Computed values

## indium aluminum antimonide InAlSb2 (P-4m2), +2.4% axial strain along [001] at fixed cross-section
GW (G0W0 from LDA) results
calculated min. direct gap: 0.831 eV

## Al3GaPSbAs2 (Amm2), biaxial ε_∥ = +1.2%, (001) plane
GFN1-xTB (tight binding) results
volume per atom: 23.1 Å³ per atom